| formula | theory | result |
|---|---|---|
| HfTe2/single-layer Sb2Te3 junction | r2SCAN+rVV10 | ideal work of separation (unrelaxed) 0.248 J m-2; interfacial spacing 3.59 Å; WF of the contact 4.86 eV; vacuum-level shift ΔE_vac upon sheet adsorption -0.0565 eV |
| YAlO3(100) (Pnma) deposited on ScAlO3(001) (Pnma) | r2SCAN+rVV10 | work of separation W_sep 3.52 J m-2; shortest distance across the interface 1.87 Å; interfacial dipole -0.186 eV |